Simulation summary

Compound & Space group & Case & Functional & Formation energy [eV] \\
\hline
rhombohedral Ir8YLa3 & R3m & neutral La vacancy (V_{La}), site 3a at 0 0 0.5, La-rich & r2SCAN meta-GGA & 3.1 \\
Ti3TaN4 & Pm-3m & neutral Ta vacancy, Ta-rich & r2SCAN meta-GGA & 0.9 \\
hexagonal AlCoLa3S7 & P63 & neutral S vacancy (V_{S}), site 6c at 0.1 0.58 0.28, S-rich & r2SCAN meta-GGA & 1.8 \\
tetragonal Mg5SeS4 & I4/mmm & neutral Mg vacancy (V_{Mg}), site 2a at 0 0 0, Mg-rich & r2SCAN meta-GGA & 5.2 \\